- Hf$_{2}$InN (R3m), neutral vacant hafnium site (VHf) (site 2 of 2), 28-atom cell: r2SCAN meta-GGA mean outward displacement of first-shell atoms from the defect site 0.091 angstrom, maximum host-atom displacement Δr$_{max}$ 0.100 angstrom
- Zr$_{4}$NbC$_{4}$ (I4/m), (0 0 1) surface, 4.7 Å film: HSE06 hybrid DFT calculated band-gap energy 0.0 eV
- Cs$_{2}$NaUCl$_{6}$ (Fm$\bar{3}$m): HISS maximum spin magnetic moment on a single atom 2.694 μ_B
- B-V$_{2}$O$_{5}$ (C2/c), vanadium-site bismuth (Bi$_{\mathrm{V}}$), 1 in 8: HSE06 hybrid DFT calculated largest energy gap near the Fermi level 2.624 eV, calculated highest occupied to lowest unoccupied eigenvalue gap 2.624 eV; vs expt.: undoped V2O5 (orthorhombic, Pmmn): band gap 2.24 eV (semiconducting state, below transition temperature)
- Ag$_{2}$SnSe$_{3}$ (Fdd2), (0 1 0) surface, 6.4 Å film: HSE06 hybrid DFT calculated minimum direct band gap 1.293 eV
- tetragonal WO$_{3}$ (P4/ncc), tungsten-site nickel (NiW), 12.5% Ni: r2SCAN meta-GGA lattice constant a 5.427 angstrom, c 7.432 angstrom, atomic volume change ΔΩ/Ω$_{0}$ 1.078 %
- Ti$_{4}$PtZn (P4/mmm): SevenNet-l3i5 (machine-learned potential) (remark: without LO-TO splitting) maximum zone-center phonon frequency (no LO-TO splitting) 280 cm^-1
- C40 TiSi2 (P6222), (0001) surface, 10.9 Å film: r2SCAN meta-GGA avg. NN distance r$_{NN}$ 2.550 angstrom, geometric slab thickness excluding atomic radii 8.799 angstrom, smallest interatomic separation 2.533 angstrom